Calculated properties

zinc-blende AlP in F-43m, B on P's site, neutral, 2 unpaired electrons by hybrid DFT (HSE06) (remark: rough, as its electronic state depends on the k-points; rough, as an atom is too loosely held to be harmonic) → B–Al stretching force constant for the nearest Al atom 3.8 eV/Å², B–Al stretching force constant for the 2nd to 3rd nearest Al atoms 3.1 eV/Å², B–Al stretching force constant for the 4th nearest Al atom 1.5 eV/Å²